Computed values

[DFT (r2SCAN)] tetragonal Ag2 Al1 Cu1 (P4mm, #99): field gradient Vzz (Cu) = 0.46 ×10²¹ V/m², field gradient's asymmetry (Cu) = 0.00, quadrupole coupling size (Cu) = 2.45 MHz, highest NQR line (Cu) = 1.22 MHz, field gradient Vzz (Al) = 0.20 ×10²¹ V/m², field gradient's asymmetry (Al) = 0.00
[DFT (r2SCAN)] rhombohedral Cu2 La1 Mg1 (R3̄m, #166): field gradient Vzz (La) = -2.30 ×10²¹ V/m², field gradient's asymmetry (La) = 0.00, quadrupole coupling size (La) = 11.5 MHz, highest NQR line (La) = 2.46 MHz, field gradient Vzz (Mg) = 2.69 ×10²¹ V/m², field gradient's asymmetry (Mg) = 0.00
[DFT (r2SCAN)] tetragonal Ag1 Ba5 Rh2 (I4/mcm, #140): field gradient Vzz (Rh) = -4.30 ×10²¹ V/m², field gradient's asymmetry (Rh) = 0.46, field gradient Vzz (Ag) = -3.13 ×10²¹ V/m², field gradient's asymmetry (Ag) = 0.00
[DFT (r2SCAN)] trigonal B2 Ba1 Be2 Ca1 F2 O6 (P3̄c1, #165): field gradient Vzz (B) = 2.66 ×10²¹ V/m², field gradient's asymmetry (B) = 0.00, quadrupole coupling size (B) = 2.61 MHz, highest NQR line (B) = 1.31 MHz, field gradient Vzz (O) = 6.27 ×10²¹ V/m², field gradient's asymmetry (O) = 0.83
[r²SCAN+rVV10] rhombohedral Se8 Sn3 Te1 (R3̄m, #166): field gradient Vzz (Sn) = -0.29 ×10²¹ V/m², field gradient's asymmetry (Sn) = 0.73, field gradient Vzz (Te) = 1.30 ×10²¹ V/m², field gradient's asymmetry (Te) = 0.00
[DFT (r2SCAN)] orthorhombic Ag5 Ba1 Ga7 (Imm2, #44): field gradient Vzz (Ba) = 3.27 ×10²¹ V/m², field gradient's asymmetry (Ba) = 0.16, quadrupole coupling size (Ba) = 18.7 MHz, highest NQR line (Ba) = 9.38 MHz
[r²SCAN+rVV10] tetragonal Cd1 Mg1 Se4 Zn2 (I4̄2m, #121): field gradient Vzz (Mg) = -0.60 ×10²¹ V/m², field gradient's asymmetry (Mg) = 0.00, quadrupole coupling size (Mg) = 2.89 MHz, highest NQR line (Mg) = 0.867 MHz, field gradient Vzz (Cd) = -2.00 ×10²¹ V/m², field gradient's asymmetry (Cd) = 0.00
[r²SCAN+rVV10] trigonal Br6 In1 K1 Pb1 (P3̄1c, #163): field gradient Vzz (K) = 0.045 ×10²¹ V/m², field gradient's asymmetry (K) = 0.00, quadrupole coupling size (K) = 0.066 MHz, highest NQR line (K) = 0.033 MHz, field gradient Vzz (Pb) = 5.30 ×10²¹ V/m², field gradient's asymmetry (Pb) = 0.00
[DFT (r2SCAN)] tetragonal Ir1 Rh1 Y1 Zr1 (P4mm, #99): field gradient Vzz (Rh) = -1.25 ×10²¹ V/m², field gradient's asymmetry (Rh) = 0.00
[r²SCAN+rVV10] Sn3S2Cl2 (C2/m): field gradient Vzz (S) = -2.92 ×10²¹ V/m², field gradient's asymmetry (S) = 0.46, quadrupole coupling size (S) = 4.90 MHz, highest NQR line (S) = 2.54 MHz, field gradient Vzz (Cl) = -5.86 ×10²¹ V/m², field gradient's asymmetry (Cl) = 0.28
[DFT (r2SCAN)] MnPd2Sn4 (R-3m): field gradient Vzz (Mn) = -5.80 ×10²¹ V/m², field gradient's asymmetry (Mn) = 0.00, quadrupole coupling size (Mn) = 46.3 MHz, highest NQR line (Mn) = 13.9 MHz, field gradient Vzz (Pd) = -1.28 ×10²¹ V/m², field gradient's asymmetry (Pd) = 0.00
[DFT (r2SCAN)] monoclinic Co1 S3 Ti1 Tl1 (P2₁/m, #11): field gradient Vzz (Tl) = 10.6 ×10²¹ V/m², field gradient's asymmetry (Tl) = 0.89, field gradient Vzz (Co) = 1.89 ×10²¹ V/m², field gradient's asymmetry (Co) = 0.81, quadrupole coupling size (Co) = 19.2 MHz, highest NQR line (Co) = 3.83 MHz